r2SCAN+U predicts that the (100) surface of Mn2Sc3AlO8 in P4332 has a surface formation energy of 1.3 J m⁻².

r²SCAN gives the (110) surface of B2 RuGa in Pm-3m a surface formation energy of 1.9 J m⁻².

HSE predicts that ordered Sn0.5Ge0.5O2 in #13 has a theoretical direct gap Eg^dir of 3.53 eV and a theoretical Eg^SOC of 3.53 eV.

G0W0 with spin-orbit coupling predicts that Li6AcSb3 in #166 has a theoretical E_gap of 0.8 eV.

r²SCAN predicts that KBeSiH5 in #12 has a density of 1.12 g/cm3, a ΔE vs. competing phases of 37 meV atom⁻¹ and a crystal binding energy relative to isolated atoms of 2.79 eV atom⁻¹.

r²SCAN gives ordered LiBaMgAlGe0.5Si0.5N4 in #5 a density of 4.41 g/cm3, a ΔE vs. competing phases of 31 meV atom⁻¹ and a crystal binding energy relative to isolated atoms of 4.66 eV atom⁻¹.

r2SCAN+rVV10 predicts that LiMg2AlTeSe3 in R-3m has a total magnetic moment per atom of 0.0 μ_B/atom.

the study of a defect (r2SCAN+rVV10, against HSE06's band edges, with one trapped carrier's self-interaction removed) gives Sb on the Te site in ordered Mg0.25Cd0.25Zn0.5Te in #82 a defect formation energy at mid-gap under the most favorable growth conditions of 0.59 eV.

r²SCAN gives GdAsO4 in #14 a volume per atom of 13 Å^3/atom.

r2SCAN+rVV10 gives a (100)-oriented BaAu2Te2 surface in #69 a surface formation energy of 0.4 J m⁻².

r²SCAN gives Zr36Au16C18PS in Pm a shear modulus G of 60 GPa and an E-modulus of 159 GPa.

r²SCAN predicts that YCu in #63 has a volume per atom of 22 Å^3/atom.

a learned potential (on structures that it relaxed and DFT didn't) gives Cs7K2Ag3As2I6 in #166 (ion: I, by: vacancy, directions: 1) an Em(V_I) along the lowest-barrier path (MLIP) of 0.43 eV.

r²SCAN gives Zr2O in #164 a surface energy for the energetically favored orientation and termination of 1.26 J m⁻² and a work function of the most stable termination of the lowest-energy surface of 4.16 eV.

r²SCAN predicts that Hf3Au2N2 in #166 has an incompressibility of 186 GPa.

DD-r2SCANH with spin-orbit coupling predicts that Ba2GaSbO6 in #225 has an offset of the lowest direct gap above the band gap computed with DD-r²SCANH of 0.00 eV.

r2SCAN+rVV10 predicts that Na2MgSnSe4 in #121 has a shear modulus G of 11 GPa and an E-modulus of 29 GPa.

r2SCAN+rVV10 predicts that Ba3GaTe4Cl in #140 has a formation energy per atom of -1.8 eV atom⁻¹.

HSE predicts that AgCuHgSnS4 in I-4 has a theoretical E_gap of 0.8 eV.

DFT-LDA gives pyrite-type CdS2 in #205 a hydrogenic donor ionization energy ED of 36.9 meV, an effective donor Bohr radius aD of 13.5 Å and a static dielectric constant for point-charge screening of 14.6.

HSE06, as a correction to r2SCAN+rVV10 gives a (0001)-oriented LuAl2Te2S2 surface in #166 (remark: about 2.3 eV less on a face of like energy) an ionisation energy (IE) of the most stable crystal face calculated with HSE06 of 7.74 eV and a HSE06 electron affinity of 5.54 eV.

r2SCAN+U+rVV10 gives Na2Fe3O6 in #12 (remark: the magnetic order is undecided) a maximum magnetic moment on an individual atom of 3.95 μB, a saturation magnetisation μ_0M_s of 0.37 T and an energy gain of the FM state over the most stable alternative spin configuration of -6 meV per magnetic atom.

Experimentally, Pb3O4 (tetragonal, P42/mbc) has a density of 8.92 g/cm³ (298 K) and a cohesive energy of 3.3927 eV per atom (0 K). r²SCAN gives Pb3O4 in #114 a density of 8.57 g/cm3, a ΔE vs. competing phases of 28 meV atom⁻¹ and a crystal binding energy relative to isolated atoms of 3.97 eV atom⁻¹.

r2SCAN+rVV10 gives Hg2Nb2O7 in #227 a total magnetic moment per atom of 0.0 μ_B/atom.